Computed values

Nᵢ in niobium carbide (space group Fm3̄m) (a further low-energy defect structure, host C dislodged to an off-lattice position by N taking its site, 6 Nb and 1 C around the N atom, which lies 0.21 Å from the closest ideal C site) was studied in r2SCAN (remark: not checked against measurements), where its energy above the r2SCAN ground-state configuration (N coordinated by 1 C, ZPE not included) equals 0.07 eV. Iᵢ in nickel monosilicide (space group Pnma) (another low-energy site, I kicks out an Si and takes its site, I next to 5 Ni and 4 Si, one Si moved onto an Ni site, host Ni displaced off lattice sites, 0.26 Å from the nearest ideal Si site) was studied in r2SCAN (remark: not checked against measurements; the lowest interstitial has a host atom off its site, which may take a high barrier to reach; the small cell strains the interstitial, raising its energy), where its energy relative to r2SCAN's most stable site (I next to 5 Ni and 3 Si, one Si atom moved onto a site of Ni, host Ni displaced off the lattice sites), without zero-point energy equals 0.10 eV. Interstitial He in Pd (space group Fm-3m) (another low site, He next to 3 Pd, 1.42 Å from the nearest ideal Pd site) was studied in PBEsol on rescaled r2SCAN geometries (remark: not checked against measurements; run without spin, though r2SCAN would give the crystal moments), where its energy above the r2SCAN ground-state configuration (He coordinated by 6 Pd, ZPE not included) equals 0.12 eV. Within r2SCAN, Clᵢ in Ni₂Al₃ (space group P3̄m1) (other low-energy geometry: Cl_Ni with the ejected host Ni off-lattice, Cl–Al coordination number 4, Cl offset 0.69 Å from the nearest ideal Ni site) (remark: not checked against measurements; the lowest interstitial has a host atom off its site, which may take a high barrier to reach) is found to have a relative energy above the r2SCAN lowest-energy site, where Cl has 4 Al nearest neighbors and host Ni atoms are relaxed off their lattice sites, no ZPE of 0.01 eV. Oᵢ in divanadium nitride (space group P3̄1m) (a further low-energy defect structure, host N dislodged to an off-lattice position by O taking its site, 6 V and 1 N around the O atom, which lies 0.17 Å from the closest ideal N site) was studied in r2SCAN+rVV10 on rescaled r2SCAN geometries (remark: not checked against measurements), where its energy relative to the most stable r2SCAN site (O with 6 V and 2 N neighbors) excluding zero-point energy equals 0.14 eV. Clᵢ in tantalum hemicarbide (space group P3̄m1) (a further low-energy defect structure, host C dislodged to an off-lattice position by Cl taking its site, 6 Ta and 1 C around the Cl atom, which lies 0.22 Å from the closest ideal C site) was studied in RPBE on rescaled r2SCAN geometries (remark: not checked against measurements; the lowest interstitial has a host atom off its site, which may take a high barrier to reach), where its relative energy above the r2SCAN lowest-energy site, where Cl has 6 Ta nearest neighbors and host C atoms are relaxed off their lattice sites, no ZPE equals 0.18 eV. Within PBEsol on rescaled r2SCAN geometries, interstitial S in Ni2Si (space group Pnma) (another low site, S next to 4 Ni and 2 Si, host Si displaced off the lattice sites, 1.04 Å from the nearest ideal Si site) (remark: not checked against measurements; the small cell strains the interstitial, raising its energy) is found to have an energy relative to the most stable r2SCAN site (S with 4 Ni and 2 Si neighbors) excluding zero-point energy of 0.10 eV. Within PBEsol on rescaled r2SCAN geometries, interstitial C in RhSi (space group Pnma) (another low site, C next to 1 Si and 3 Rh, 1.50 Å from the nearest ideal Si site) (remark: not checked against measurements) is found to have an energy above the r2SCAN most stable configuration, C neighboured by 3 Si and 2 Rh with host Si shifted from its lattice positions, ZPE not included of 0.10 eV.